Computed values

1. orthorhombic Cd5ZnS4Se2 (Pmm2): GGA-PBEsol (remark: doubtful) relative permittivity εr (electronic contribution, averaged over directions) 6.905, n∞ (orientational average) 2.628
2. tetragonal MgBe2ZnS4 (P-42m): r2SCAN meta-GGA relative permittivity εr (electronic contribution, averaged over directions) 4.768, n∞ (orientational average) 2.184, ne − no 0.025
3. monoclinic Sr2Sn3O8 (C2/m): GGA-PBEsol relative permittivity εr (electronic contribution, averaged over directions) 3.726, n∞ (orientational average) 1.930
4. tetragonal Ba2ScTaO6 (I4/m), in the Sr2ScTaO6 lattice: GGA-PBEsol relative permittivity εr (electronic contribution, averaged over directions) 5.040, n∞ (orientational average) 2.245, ne − no -0.011
5. orthorhombic ScAl4P3Se3 (Pmm2): r2SCAN+D3(BJ)-ATM (remark: doubtful) relative permittivity εr (electronic contribution, averaged over directions) 6.599, n∞ (orientational average) 2.569
6. orthorhombic Mg3Te2Se (Immm): r2SCAN meta-GGA (remark: doubtful) relative permittivity εr (electronic contribution, averaged over directions) 6.958, n∞ (orientational average) 2.638
7. SrV2PdS8 (P-3): r2SCAN meta-GGA (remark: doubtful) relative permittivity εr (electronic contribution, averaged over directions) 13.79, n∞ (orientational average) 3.713
8. AgTlI4 (I-4), at 3 GPa: r2SCAN meta-GGA (remark: doubtful) relative permittivity εr (electronic contribution, averaged over directions) 6.739, n∞ (orientational average) 2.596